compound  space group  case  theory  remark  result
amorphous SiO2 with 4.1 OH per nm²  -  band of the antisymmetric deformation of SiH3 bonded to O (2 modes per cell) at the reacting site after the step O-H* + SiH3(NiPr2) → O-SiH3* + HNiPr2, 1.5 nm² cell  r2SCAN+rVV10  such values missed their lab check in r2SCAN+rVV10; one small patch, and a learned potential made the glass; the product may have lower forms  intensity-weighted harmonic frequency ΣI_iω_i/ΣI_i 956 cm⁻¹; harmonic freq. (deuterated, H → D) 692 cm⁻¹
β-Si3N4(0001) with 6.0 NH2 and 6.0 NH per nm²  -  band of the N-H stretch of hydrogen-bonded NH2 bonded to two Si (the higher in wavenumber of 2 such; one mode per cell) at the reacting site after the step N-H* + MoF6 → N-MoF5* + HF, 1.5 nm² cell  rev-vdW-DF2  such values missed their lab check in r2SCAN+rVV10; the product may have lower forms  harm. freq. 2881 cm⁻¹
AlN(10-10) slab with a single H adsorbed on every top-layer N and a single NH2 on every top-layer Al  -  band of the torsion of NH2 bonded to Al (mixed with the rock of NH2 bonded to Al; wag of NH2 bonded to Al; one mode per cell), cell area 0.9 nm²  r2SCAN+rVV10  -  harm. freq. 616 cm⁻¹; harmonic freq. (deuterated, H → D) 465 cm⁻¹
monoclinic HfO2  P21/c  S on O's site next to interstitial H, charge -1, at a 3-fold site of O, C1 symmetry, local vibrational mode: the highest of 3  r2SCAN meta-GGA  -  harm. freq. 1613 cm⁻¹; harmonic vibrational frequency of the deuterated defect (H → D) 1151 cm⁻¹
GaN(10-10) slab with a single H adsorbed on every top-layer N and a single NH2 on every top-layer Ga  -  band of the bend of NH bonded to three Ga (12 modes per cell), cell area 1.0 nm²  r2SCAN+rVV10  -  intensity-weighted harmonic frequency ΣI_iω_i/ΣI_i 1001 cm⁻¹; harmonic freq. (deuterated, H → D) 749 cm⁻¹
hydroxylated α-Al2O3(0001) with a bridging OH density of 15.3 nm⁻²  -  band of the antisymmetric Hf-Cl stretch of Cl bonded to Hf (one mode per cell) at the reacting site after the step O-H* + HfCl4 → O-HfCl3* + HCl, cell area 1.4 nm²  rev-vdW-DF2  such values missed their lab check in r2SCAN+rVV10; the product may have lower forms; less sure, as it couples to atoms that were held  harm. freq. 300 cm⁻¹
4H-carborundum  P6_3mc  pair made of antisite Si on the C sublattice and a C self-interstitial (Si_C–C_i), 4H polytype, charge 0, C1 symmetry, local vibrational mode: the 2nd highest of 3  RPBE at r2SCAN's lattice  may lie within the host's longitudinal optical band  harm. freq. 982 cm⁻¹
chlorine-terminated Si(001) 2×1 surface  -  band of the Ge-Si stretch of Si bonded to three Cl and Ge (mixed with the skeletal bend at Si bonded to three Cl and Ge; symmetric Si-Cl stretch of Cl bonded to Si; one mode per cell) at the reacting site after the step SiCl2(g) + Cl* → SiCl3* (at a surface Ge atom next to Ge), cell area 2.4 nm²  DFT (PBEsol)  the product may have lower forms  harm. freq. 314 cm⁻¹
OH/H-terminated Ge(100)-(2×1) (one of each per dimer, all OH on the same side of the dimer row)  -  band of the bend of OH bonded to Ge (4 modes per cell) at the reacting site before the step O-H* + SiMe3(NMe2) → O-SiMe3* + HNMe2, cell area 1.3 nm²  r2SCAN+rVV10  -  intensity-weighted harmonic frequency ΣI_iω_i/ΣI_i 948 cm⁻¹; harmonic freq. (deuterated, H → D) 702 cm⁻¹
wurtzite zinc monoxide  -  Mg dopant on a Zn site (Mg_Zn), charge 0, C3v symmetry, local vibrational mode: the 2nd highest of 2, in a phonon gap  PBEsol at r2SCAN's lattice  its lab check passed, but had no case like this  harm. freq. 298 cm⁻¹
hafnium zirconate (HfZrO4)  Pc  pair made of H at an interstitial site and an O self-interstitial (H_i–O_i), polar orthorhombic phase, Hf and Zr in alternate (001) planes, charge +1, at a 3-fold site of O, C1 symmetry, local vibrational mode: the 2nd highest of 4, mainly a stretch of O-O  PBEsol at r2SCAN's lattice  its lab check passed, but had no case like this  harm. freq. 957 cm⁻¹
gaseous NbBr3  -  name: niobium tribromide  ωB97X-D3(BJ)  -  harmonic vibrational wavenumber (mode 1 of 6, in increasing order) 28 cm⁻¹; harmonic vibrational wavenumber (mode 2 of 6, in increasing order) 54 cm⁻¹; harmonic vibrational wavenumber (mode 3 of 6, in increasing order) 64 cm⁻¹; harmonic vibrational wavenumber (mode 4 of 6, in increasing order) 239 cm⁻¹; harmonic vibrational wavenumber (mode 5 of 6, in increasing order) 292 cm⁻¹; harmonic vibrational wavenumber (mode 6 of 6, in increasing order) 353 cm⁻¹
amorphous InGaZnO4 with 6.9 OH per nm²  -  band of the Ga-O stretch of OH bonded to Ga (mixed with the bend of OH bonded to two Zn; the lower in wavenumber of 2 such; one mode per cell), 1.2 nm² cell  r2SCAN+rVV10  such values missed their lab check in r2SCAN+rVV10; one small patch, and a learned potential made the glass  harm. freq. 633 cm⁻¹
gaseous MnOCl  -  name: chlorooxomanganese  ωB97X-D3(BJ)  -  harmonic vibrational wavenumber (mode 1 of 4, in increasing order) 79 cm⁻¹; harmonic vibrational wavenumber (mode 2 of 4, in increasing order) 108 cm⁻¹; harmonic vibrational wavenumber (mode 3 of 4, in increasing order) 392 cm⁻¹; harmonic vibrational wavenumber (mode 4 of 4, in increasing order) 607 cm⁻¹
HfSiO4  I41/amd  Si on Hf's site next to interstitial H, charge +1, C1 symmetry, local vibrational mode: the highest of 3, mainly a stretch of O-H  RPBE at r2SCAN's lattice  rough, as the stretch pulls hard on its neighbours  harm. freq. 2900 cm⁻¹